threefold-coordinated C atom (Si_3≡C•) near the interface of SiO2 on polar 4H-SiC faces, 0.8 Å into the 4H-SiC from interface 2, the C face, (000-1), of 4H-SiC against SiO2, total charge +1, reaction: among the atoms of C-H + H on an anion, a step that breaks O-H and forms C-H by HSE06 (remark: one path at one site in one model; a more direct path may be much lower; the reactants have a lower arrangement; this method missed its lab check) → E_a,fwd 1.45 eV